First-principles data

When tetragonal Li4K4SeS3 (I4mm) is calculated with GGA-PBEsol, the birefringence (extraordinary less ordinary index) is -0.038.
We ran GGA-PBEsol on rhombohedral InLuB2O6 (R-3) and found that its birefringence (extraordinary less ordinary index) is -0.111.
When trigonal WAlLaO6 (P312) is calculated with r²SCAN (remark: doubtful: two programs disagree under PBEsol), the birefringence (extraordinary less ordinary index) is -0.039.
We ran GGA-PBEsol on cubic TaAlSrBaO6 (F-43m) and found that its birefringence (extraordinary less ordinary index) is 0.000.
We ran GGA-PBEsol on cubic NaK7Se4 (P-43m) and found that its birefringence (extraordinary less ordinary index) is 0.000.
When KBaP (F-43m) is calculated with GGA-PBEsol, the birefringence (extraordinary less ordinary index) is 0.000.
We ran GGA-PBEsol on rhombohedral SnPbAgNaCl6 (R3) (remark: doubtful: two programs disagree under PBEsol) and found that its birefringence (extraordinary less ordinary index) is -0.035.
We ran DFT-LDA on cubic magnesium polonide (MgPo) (F-43m) and found that its birefringence (extraordinary less ordinary index) is 0.000.
We ran DFT-LDA on tetragonal Al5P2AsN2 (I-4m2) (at 3 GPa) (remark: doubtful) and found that its birefringence (extraordinary less ordinary index) is 0.096.
We ran GGA-PBEsol on tetragonal ReNa3O4 (I-42m) (remark: doubtful: two programs disagree under PBEsol) and found that its birefringence (extraordinary less ordinary index) is -0.121.
When trigonal Sn2HfO6 (P-31m) is calculated with r²SCAN (remark: doubtful: two programs disagree under PBEsol), the birefringence (extraordinary less ordinary index) is -0.069.
We ran GGA-PBEsol on trigonal LiCsTeCl6 (P312) (at 6 GPa) (remark: doubtful: two programs disagree under PBEsol) and found that its birefringence (extraordinary less ordinary index) is -0.035.
When tetragonal GeSiS4 (I-4) is calculated with GGA-PBEsol, the birefringence (extraordinary less ordinary index) is 0.051.
When cubic Cu6AsN (Fm-3m) is calculated with SOGGA11, the birefringence (extraordinary less ordinary index) is 0.000.
We ran GAM on cubic SnAg3KSe4 (P-43m) and found that its birefringence (extraordinary less ordinary index) is 0.000.
When cubic Zn3CaO4 (Pm-3m) is calculated with GGA-PBEsol, the birefringence (extraordinary less ordinary index) is 0.000.
We ran GGA-PBEsol on rhombohedral Ca4As2HBr (R-3m) (remark: doubtful: two programs disagree under PBEsol) and found that its birefringence (extraordinary less ordinary index) is -0.125.
When trigonal SnGe2O6 (P-31m) is calculated with GGA-PBEsol (remark: doubtful: two programs disagree under PBEsol), the birefringence (extraordinary less ordinary index) is -0.045.
We ran GGA-PBEsol on hexagonal AuScO2 (P63/mmc) (remark: doubtful: two programs disagree under PBEsol) and found that its birefringence (extraordinary less ordinary index) is -0.320.
We ran r²SCAN on Mg3Zn2Se5 (I-4m2) (remark: doubtful: two programs disagree under PBEsol) and found that its birefringence (extraordinary less ordinary index) is -0.033.
We ran r²SCAN on MgHgO2 (R-3m) (remark: doubtful: two programs disagree under PBEsol) and found that its birefringence (extraordinary less ordinary index) is 0.261.
When tetragonal Ag5BrI4 (I4/mmm) is calculated with GGA-PBEsol (remark: doubtful: two programs disagree under PBEsol), the birefringence (extraordinary less ordinary index) is 0.003.
When tetragonal CaHN (I4mm) is calculated with r²SCAN (remark: doubtful: two programs disagree under PBEsol), the birefringence (extraordinary less ordinary index) is -0.036.
We ran EV93 on NbCoSi (F-43m) and found that its birefringence (extraordinary less ordinary index) is 0.000.